bare copper(111), reaction HfCp(NMe2)3 → Hf(C5H5)(NMe2)2* + NMe2* (HfCp(NMe2)3 = (cyclopentadienyl)tris(dimethylamido)hafnium) at a full inhibitor layer of diethyl sulfide (bound by Et2S → C4H9S* + ½ H2; 2.7 per nm²), 1.48 nm² cell by r²SCAN+rVV10 (remark: the inhibitors move aside, over an unknown barrier) -> reacting Hf-N distance at the transition state 3.22 angstrom, reacting N-Cu distance at the transition state 2.11 angstrom
bare tungsten(110), reaction Hf(NMe2)4 → Hf(NMe2)3* + NMe2* (Hf(NMe2)4 = tetrakis(dimethylamido)hafnium) at a full inhibitor layer of acetylacetone (enol) (bound by Hacac → C5H7O2* + ½ H2; 2.7 per nm²), 1.48 nm² cell by r²SCAN+rVV10 (remark: an unconfirmed saddle; the inhibitors move aside, over an unknown barrier) -> reacting Hf-N distance at the transition state 2.99 angstrom, reacting N-W distance at the transition state 2.19 angstrom
bare ruthenium(0001), reaction HfCp(NMe2)3 → Hf(C5H5)(NMe2)2* + NMe2* (HfCp(NMe2)3 = (cyclopentadienyl)tris(dimethylamido)hafnium) at a full inhibitor layer of pivalic acid (bound by tBuCOOH → C5H9O2* + ½ H2; 3.8 per nm²), less one molecule per cell,, 1.57 nm² cell by r²SCAN+rVV10 (remark: the inhibitors move aside, over an unknown barrier) -> reacting Hf-N distance at the transition state 3.19 angstrom, reacting N-Ru distance at the transition state 2.22 angstrom
a-Si₃N₄ with 4.3 NH₂/nm² and 4.3 NH/nm², reaction N-H* + HfCl4 → N-HfCl3* + HCl at a full inhibitor layer of 1,2-ethanedithiol (bound by ethanedithiol + NH2* → C2H5S2* + NH3; 3.4 per nm²), less one molecule per cell,, 1.16 nm² cell by r²SCAN+rVV10 (remark: an unconfirmed saddle; one patch of a glass that a learned potential made; the reference layer relaxed to a lower form; the slab has a lower form) -> reacting Hf-N distance at the transition state 2.15 angstrom, min of the two reacting N-H distances at the TS 1.93 angstrom, longer of the two reacting N-H distances at the TS 4.77 angstrom, reacting Hf-Cl distance at the transition state 3.88 angstrom, reacting H-Cl distance at the transition state 1.34 angstrom
bare C54 TiSi₂(001) surface, reaction Hf(NMe2)4 → Hf(NMe2)3* + NMe2* (Hf(NMe2)4 = tetrakis(dimethylamido)hafnium) at a full inhibitor layer of (dimethylamino)trimethylsilane (bound by SiMe3(NMe2) → SiC3H9* + C2H6N*; 1.3 per nm²), less one molecule per cell,, 1.57 nm² cell by r²SCAN+rVV10 (remark: the slab has a lower form) -> reacting Hf-N distance at the transition state 3.15 angstrom, reacting Hf-Si distance at the transition state 2.57 angstrom, reacting N-Si distance at the transition state 3.45 angstrom
bare platinum(111), reaction Hf(NMe2)4 → Hf(NMe2)3* + NMe2* (Hf(NMe2)4 = tetrakis(dimethylamido)hafnium) at a full inhibitor layer of 3-hexyne (bound by hexyne → C6H9* + ½ H2; 3.0 per nm²), less one molecule per cell,, 1.67 nm² cell by r²SCAN+rVV10 (remark: an unconfirmed saddle) -> reacting Hf-N distance at the transition state 2.89 angstrom, reacting Hf-Pt distance at the transition state 2.73 angstrom, reacting N-Pt distance at the transition state 2.48 angstrom
amorphous SiO2 with 4.1 OH per nm², reaction [C2H2N3]* + HfCp(NMe2)3 → NMe2* + [C2H2N3]Hf(C5H5)(NMe2)2 (HfCp(NMe2)3 = (cyclopentadienyl)tris(dimethylamido)hafnium) at a full inhibitor layer of 1,2,4-triazole (bound by triazole + OH* → C2H2N3* + H2O; 3.4 per nm²), 1.45 nm² cell by r²SCAN+rVV10 (remark: an unconfirmed saddle; one patch of a glass that a learned potential made; the slab has a lower form) -> min of the two reacting Hf-N distances at the TS 2.16 angstrom, longer of the two reacting Hf-N distances at the TS 4.01 angstrom, min of the two reacting N-Si distances at the TS 1.77 angstrom, longer of the two reacting N-Si distances at the TS 2.77 angstrom
amorphous HfO2 with 6.7 OH per nm², reaction [C6H6N]* + HfCp2Cl2 → Cl* + [C6H6N]Hf(C5H5)2Cl (HfCp2Cl2 = dichlorobis(cyclopentadienyl)hafnium) at a full inhibitor layer of aniline (bound by aniline + OH* → C6H6N* + H2O; 4.2 per nm²), 1.19 nm² cell by r²SCAN+rVV10 (remark: one patch of a glass that a learned potential made) -> min of the two reacting Hf-N distances at the TS 2.56 angstrom, longer of the two reacting Hf-N distances at the TS 2.75 angstrom, min of the two reacting Cl-Hf distances at the TS 2.58 angstrom, longer of the two reacting Cl-Hf distances at the TS 2.59 angstrom
bare molybdenum(110), reaction Hf(NMe2)4 → Hf(NMe2)3* + NMe2* (Hf(NMe2)4 = tetrakis(dimethylamido)hafnium) at a full inhibitor layer of acetic acid (bound by AcOH → C2H3O* + O* + ½ H2; 3.9 per nm²), 1.54 nm² cell by r²SCAN+rVV10 (remark: an unconfirmed saddle) -> reacting Hf-N distance at the transition state 2.55 angstrom, reacting N-Mo distance at the transition state 2.29 angstrom